Computed values

r²SCAN predicts that Zr7Rh2Pt2 (Imm2) has a density of electronic states at εF of 0.89 per eV per atom.

r²SCAN predicts that Nd2Zn5Sn (#63) has a mean Bader charge on neodymium atoms of 1.46 e, a mean Bader charge on zinc atoms of -0.36 e and a mean Bader charge on tin atoms of -1.11 e.

r²SCAN predicts that Cs2Th(BO3)2 (#166) has a principal EFG component Vzz at the Cs site of 7.67 ×10²¹ V/m², an EFG asymmetry (Cs) of 0.00, a magnitude of e²qQ/h at the Cs site of 0.636 MHz, a position of the highest-frequency peak in the cesium NQR spectrum of 0.136 MHz, a principal EFG component Vzz at the Th site of 12.1 ×10²¹ V/m² and an EFG asymmetry (Th) of 0.00.

r²SCAN gives Li3CeBi2 (#164) a magnetic moment of 0.0 μB/atom.